LAK on r2SCAN geometries gives MgZnO2 (Pmc21) with Ce on 6.25% of the Zn sites (1.3×10²¹ cm⁻³) (ordered alloy, periodic array of neutral dopants, at the undoped r2SCAN lattice, no spin-orbit coupling) (remark: not checked against measurements) a mean energy of the lowest majority-spin Ce f level in the conduction band (above the valence band edge) of 3.23 eV, a bottom of the lowest majority-spin Ce f level in the conduction band (above the valence band edge) of 3.23 eV, a top of the lowest majority-spin Ce f level in the conduction band (above the valence band edge) of 3.24 eV, a filling of the lowest majority-spin Ce f level in the conduction band of 100 % and a share on Ce of the lowest majority-spin Ce f level in the conduction band of 99 %.